First-principles data

Q: What does scalar-relativistic r²SCAN give for the isolated neutral N–Na diatomic system (lowest electronic state found, positive if the Na end is positive)?
A: The dipole moment function μ(R) at R = 0.3 Å is -2.24 D, the dipole moment function μ(R) at R = 0.35 Å is -2.21 D, the dipole moment function μ(R) at R = 0.4 Å is -2.42 D, the dipole moment function μ(R) at R = 0.45 Å is 1.07 D, the dipole moment function μ(R) at R = 0.5 Å is 0.80 D and the dipole moment function μ(R) at R = 0.6 Å is -0.11 D.

Q: What does r²SCAN+rVV10 give for Li adatom on suspended single-layer 1H-MoS₂ with a single Re_Mo substitution (remark: this method missed its lab check)?
A: The E_bind at the most favourable binding site, free-atom reference, positive when bound is 2.11 eV, the saddle-point energy for passing through, measured from the free-atom limit is 1.17 eV, the formation energy at the most stable site, referenced to bulk Li is -0.49 eV, the energy change on moving one Li atom from the bulk to the transition state for crossing the sheet is 2.79 eV, the energy relative to an adatom on the pristine sheet at its deepest site is -0.21 eV and the energy at the top of the pass-through path measured from the adatom state on the pristine monolayer is 3.07 eV.

Task: estimate the r²SCAN result for an O atom (neighbours Ga at 1.78 Å (which has 4 O), Zn at 1.94 Å (4 O), Zn at 2.00 Å (3 O); 2.73 Å from the defect) at an O vacancy holding one H (charge +1; as H on metal; the missing O was bonded to 1 In, 1 Ga and 2 Zn; nearest metals Zn at 1.6 Å, In at 2.2 Å, Zn at 2.6 Å, Ga at 3.1 Å and In at 3.4 Å) in amorphous InGaZnO₄ cooled from the melt at 270 K/ps (remark: such values missed their lab check; a learned potential made the glass; includes a lasting rearrangement of the glass).
Answer: nuclear quadrupole coupling constant C_Q of ¹⁷O 4.33 MHz and asymmetry parameter of the nuclear quadrupole interaction 0.63

Task: estimate the PBEsol ΔSCF on HSE06 geometries result for an O atom (bonded to 3 Hf at 2.04 to 2.18 Å; 0.9 Å into the amorphous HfO2 from the SiO2/HfO2 interface nearest the channel's upper face) in a stack of La-doped HfO2/SiO2 on Si(001) (remark: atoms' shifts narrowly missed their lab check; one small model of the interface; includes this model's interface dipole).
Answer: O 1s XPS chemical shift referenced to the mean line in the interior of the amorphous SiO₂ above the channel -1.68 eV, initial-state component of the O 1s binding-energy shift, referenced to the average peak position inside the a-SiO₂ on the channel's top surface -0.46 eV and O 1s final-state shift vs. the mean peak position inside the a-SiO₂ on the channel's top face -1.22 eV

Task: estimate the LAK ΔSCF on r²SCAN geometries result for an O atom (neighbours In at 2.06 Å (which has 5 O), In at 2.10 Å (5 O), In at 2.13 Å (5 O); 2.61 Å from the defect) at an O vacancy (charge 0; the missing O was bonded to 2 In and 2 Ga; nearest metals Ga at 1.5 Å, Ga at 1.7 Å, In at 2.3 Å, In at 2.4 Å and Ga at 3.4 Å) in In-Ga-Zn oxide (amorphous, 4:1:1 metal atomic ratio) (remark: not checked against measurements; a learned potential made the glass; the structure isn't a minimum in HSE06).
Answer: O 1s binding energy relative to the average for oxygen in the defect-free film -0.13 eV

Task: estimate the HSE06 ΔSCF on r²SCAN+rVV10 geometries result for a Hf atom (in HfI3; bonded to 3 I, and to 4 N of the surface) of the adsorbed product of the step N-H* + HfI4 → N-HfI3* + HI on β-Si₃N₄(0001) slab terminated by 6.0 NH₂ and 6.0 NH per square nanometer of surface (coverage 0.67 per nm²) (remark: its lab check passed, but had no case like this; its calibration, in a metal, may not carry over; the product may have lower forms; less sure for a transition metal in a compound).
Answer: Hf 4f7/2 core ionization energy (relative to the vacuum level of the surface with no adsorbate, calibrated using one experimental peak) 20.19 eV

Q: What does optB88-vdW//r²SCAN+rVV10 give for the reaction W(CO)6 → W(CO)5* + CO* on bare tungsten(110) (1.13 nm² cell) (remark: r2SCAN+rVV10 missed its lab check on barriers; a lower path may exist; other bonds change too; the adsorbed molecule has a nearly broken bond)?
A: The transition-state energy relative to the adsorbed state is 0.18 eV.

Q: What does RPBE give for interstitially dissolved carbon at the asymmetric 22° boundary between (10 9̄ 1̄ 7) and (5 1̄1 6 7) facing planes in hcp ruthenium (site ranked 1 of 101 from the most stable by a learned potential, 0.84 solute atoms per nm²) (remark: not checked against measurements; the solute changed the boundary's structure; may depend on the cell's size)?
A: The energy change on moving the solute from its most stable site in bulk Ru to this site (negative if bound) is -1.62 eV.

Q: What does ωB97X-D3(BJ) give for gaseous InCl2(dmp)⁺ (doublet, cation of: dichloro(3-dimethylaminopropyl)indium)?
A: The In–Cl distance (center to ligand) is 2.270 Å, the In–C distance (center to ligand) is 2.474 Å, the d(In–N) is 2.214 Å, the smallest carbon–indium–chlorine angle is 103 °, the widest C–In–Cl angle is 104 ° and the C–In–N interatomic angle is 82 °.

Task: estimate the ωB97M-V//r²SCAN+rVV10 result for acetone adsorbed on OH-terminated amorphous SiO₂ (4.1 OH nm⁻²) (1.45 nm² cell) (remark: not checked against measurements; one patch of a glass that a learned potential made; the slab has a lower form).
Answer: molecular adsorption energy (negative if bound) -1.14 eV

Q: What does B2GP-PLYP-D3(BJ)//ωB97X-D3(BJ) give for the gas-phase dissociation SiCpMe2 → SiCpMe + CH3 (remark: not checked against measurements)?
A: The dissociation energy at 0 K is 2.10 eV.

Task: estimate the PBE0-D3(BJ)//ωB97X-D3(BJ) result for the gas-phase ion-pair formation e⁻ + furan → C4H3O⁺ (SMILES [c]1ccoc1) + H⁻ + e⁻ (remark: not checked against measurements).
Answer: minimum energy thermochemically required for the reaction at 0 K 13.24 eV

Task: estimate the PBEsol on r²SCAN+rVV10 geometries result for a shorted capacitor of tetragonal (P4mm) PbTiO3 (001) between Ir(001) electrodes (17 cation planes thick, ending in PbO, fcc Ir strained to fit the film, abrupt single-domain model) (remark: the same calculation in r2SCAN+rVV10 missed its lab check; includes any change in the interface's bonding).
Answer: n-type SBH difference between polarization states (away from minus toward the electrode) -0.17 eV

Q: What does PBE0-D3(BJ) on r²SCAN+rVV10 geometries give for the reaction La-O + H2O → La-OH + H-O of one molecule with one La-O bond in La₂Si₂O₇ in non-crystalline form (at one 2.16 Å bond picked for a low transition state, with the attacked La bonded to 6 O, and the leaving O to 3 La at angles of 127° and 138° to the bond) (remark: the same calculation in r2SCAN+rVV10 missed its lab check on reaction energies; a learned potential made the glass; other bonds change too; the search is unsure in glasses with a metal; the attacked bond doesn't fully break)?
A: The product-state energy with the free molecule plus empty glass as the zero of energy (negative = more stable) is -0.94 eV.

Task: estimate the HSE06 result for interstitial nitrogen in cubic boron nitride (charge +1, spin 1, about D2d symmetry, nucleus: B with 4 N at 1.56 to 1.59 Å, 3.85 Å from the atom with the most spin, mean of 4 alike) (remark: in a test radical the isotropic part was over 25% off the all-electron value).
Answer: isotropic component of the boron-11 hyperfine interaction -0.30 MHz and axial part b of the boron-11 hyperfine tensor (where A∥ = a + 2b) 0.33 MHz

Task: estimate the r²SCAN result for an O atom (of a hydroxyl; neighbours Zn at 1.92 Å (which has 3 O), Zn at 2.04 Å (5 O); H at 0.990 Å; 0.99 Å from the defect) at an O vacancy holding two H (charge +2; as one H on metal and a hydroxyl; the missing O was bonded to 1 In, 1 Ga and 2 Zn; nearest metals Ga at 1.9 Å, Zn at 2.0 Å, Zn at 2.2 Å, In at 3.1 Å and Ga at 3.5 Å) in amorphous In-Ga-Zn oxide (In:Ga:Zn = 1:3:6) (remark: such values missed their lab check; a learned potential made the glass; the sign means little, as η is near 1).
Answer: nuclear quadrupole coupling constant C_Q of ¹⁷O -4.34 MHz and asymmetry parameter of the nuclear quadrupole interaction 0.89

Task: estimate the PBEsol (partly with r²SCAN force constants) + T-matrix and Boltzmann transport result for Zn on Ga's site in alpha-Ga2O3 in R-3c (charge -1, no free-carrier scattering, 1e20 defects/cm³, averaged over directions) (remark: the same calculation in r2SCAN missed its lab check on dopants that give free carriers; the defect's scattering is probably a little low).
Answer: lattice thermal conductivity at 300 K with defect scattering from force-constant changes only 14.8 W/m·K

Task: estimate the LAK + Boltzmann transport with a constant relaxation time result for W₂As₃ in No. 12 (r2SCAN structure, axes b < c < a) (remark: the same calculation in r2SCAN missed its lab check on Hall coefficients for a constant mean free path; a component's sign depends on the scattering that is assumed).
Answer: ordinary Hall coefficient R0 in the weak-field limit at 295 K, averaged over directions (negative for electron-like carriers) 0.874 ×10⁻¹⁰ m³/C

Task: estimate the RPA@PBEsol//r²SCAN+rVV10 result for clean monoclinic ZrO₂(1̄11) substrate after SiH₂Cl₂ adsorption (coverage 0.75 per nm², intact) (remark: not checked against measurements; at best metastable, as a reacted form is lower in r2SCAN+rVV10).
Answer: Ead (negative values indicate attraction to the surface) -1.23 eV

Task: estimate the scalar-relativistic LDA result for the isolated neutral Al–As diatomic system (lowest electronic state found, classical scattering by the repulsive part of the potential, by centre-of-mass energy) (remark: not checked against measurements).
Answer: diffusion cross section at 100 eV 3.12 Å², diffusion cross section at 300 eV 1.82 Å², diffusion cross section at 1000 eV 0.921 Å² and diffusion cross section at 3000 eV 0.424 Å²

Q: What does RPBE//r²SCAN+rVV10 give for the reaction 1/2 H2(g) → H(surface) on initially bare AlN(10-10), after adsorbing 19.4 H per nm² (0.93 nm² cell) (remark: not checked against measurements; a rebuilt layer, which a real surface needn't reach)?
A: The average ΔE of reaction over the coverage range from zero to the present coverage is -0.27 eV and the interval-averaged reaction energy (coverage from 13.0/nm² to the current coverage) is 0.56 eV.

Q: What does LAK on r²SCAN geometries give for an O atom (bonded to 1 In and 2 Ga at 1.84 to 2.15 Å) in In-Ga-Zn oxide (amorphous, 2:2:1 metal atomic ratio) (defect-free, quenched sample 1) (remark: such values missed their lab check; a learned potential made the glass)?
A: The nuclear quadrupole coupling constant C_Q of ¹⁷O is 6.20 MHz.

Q: What does r²SCAN+rVV10 give for a Cl atom (in Cl4Mo; bonded to Mo, and to 3 Mo of the surface) of reacted MoCl5 (split into Cl4Mo (on Mo and O) and Cl (on Mo)) on (110) surface of molybdenum with a 2×1 superstructure of oxygen in threefold hollows at half-monolayer coverage (coverage 0.89 per nm²) (remark: other products may be lower)?
A: The Cl–Mo bond length is 2.63 Å, the shortest adsorbate–surface Cl–Mo distance is 2.64 Å, the longest adsorbate–surface Cl–Mo bond is 2.92 Å and the vertical offset Δz from the highest non-H atom of the pre-adsorption surface is 1.0 Å.

Q: What does scalar-relativistic LDA give for an isolated pair of neutral Be and C atoms (lowest electronic state found, classical scattering by the repulsive part of the potential, by centre-of-mass energy) (remark: not checked against measurements)?
A: The diffusion cross section at 100 eV is 0.879 Å², the diffusion cross section at 300 eV is 0.379 Å², the diffusion cross section at 1000 eV is 0.129 Å² and the diffusion cross section at 3000 eV is 0.0364 Å².

Task: estimate the HSE06 result for CaGe in Cmcm (r2SCAN structure, axes c < a < b).
Answer: average Fermi velocity 6.15 ×10⁵ m/s

Q: What does ωB97M-V//r²SCAN+rVV10 give for the ligand transfer F* + BCl3 → Cl* + BFCl2, which hands Cl to a top In atom (originally bonded to 3 O and 3 F) on surface-fluorinated bixbyite In₂O₃(111) (F coverage: 3.4 atoms/nm²) (1.78 nm² cell) (remark: not checked against measurements)?
A: The adsorption energy before reaction (negative if bound) is -1.85 eV, the reaction energy ΔE = E(separated products) − E(separated reactants) is -1.04 eV, the reaction energy from the separated reactants to the adsorbed products, before desorption is -1.27 eV and the product desorption energy is 0.23 eV.

Q: What does r²SCAN give for N segregant at the Σ11 (113)[11̄0] STGB in fcc Rh (one solute atom per 0.84 nm²) (remark: only its sign was checked against measurements)?
A: The solute-induced change in the work of separation per solute atom in the Rice-Wang model, lowest-energy site on either fracture surface (negative = embrittling) is -1.75 eV and the change in the Griffith work of interfacial separation due to the solute (most stable site on either fracture surface) is -0.33 J/m².

Task: estimate the harmonic transition-state theory on rev-vdW-DF2 result for the bond-breaking step that turns adsorbed OSiO into adsorbed SiO plus oxygen adatom on Al/Ir-terminated IrAl(110) (remark: this method missed its lab check on barriers; a pose that displaces a surface atom is lower).
Answer: log₁₀(k_−1/s⁻¹), reverse step, per site with θ = 1 for each reacting adsorbate, T = 300 °C 8.6

Q: What does ωB97M-V/SMD//B3LYP-D4 give for the aqueous cleavage of the Si-Si bond of Si(OSiH3)3-SiH3 (a cluster model of silicon under its native oxide) by water (3 further explicit waters, in pure water, associative path) (remark: this method missed its lab check)?
A: The ΔE‡_elec(gas) contribution to ΔG‡ (25 °C) is 135.0 kJ mol⁻¹, the continuum solvation contribution to the Gibbs energy of activation at 25 °C is -74.4 kJ mol⁻¹, the zero-point correction to the Gibbs free energy barrier at 25 °C is 2.6 kJ mol⁻¹, the thermal correction to ΔH‡ at 25 °C (ZPE not included) is -1.8 kJ mol⁻¹ and the ΔG‡ − ΔH‡ at 25 °C (entropic term, −TΔS‡) is 52.9 kJ mol⁻¹.

Q: What does r²SCAN+rVV10 give for a pseudomorphic W film on Ti(0001) (1 monolayer) (remark: the slab's magnetism may be an artefact)?
A: The workfunction is 5.04 eV, the nearest-neighbour distance between first-layer atoms and substrate Ti atoms is 2.61 Å, the top-layer spin magnetic moment per atom (Hirshfeld, absolute value) is 0.00 Bohr magnetons and the d-band centre of the outermost atomic layer, referenced to the Fermi energy is 0.41 eV.

Q: What does ωB97M-V//ωB97X-D3(BJ) give for gaseous B(O)H (name: hydridooxoboron) (remark: not checked against measurements)?
A: The ionisation energy (vertical) is 13.49 eV and the adiabatic IE is 13.10 eV.

Q: What does rev-vdW-DF2//r²SCAN+rVV10 give for the reaction PH3(g) → PH2* + H* (dissociative adsorption) at two neighbouring atoms of a step's edge (bare Si and bare Si) on stepped Si(001)-(2×1) with nonrebonded SB steps, H-terminated except at the reaction site (4.73 nm² cell) (remark: not checked against measurements)?
A: The adsorption energy before reaction (negative if bound) is -1.01 eV and the E_rxn (product vs. separated reactants) is -2.43 eV.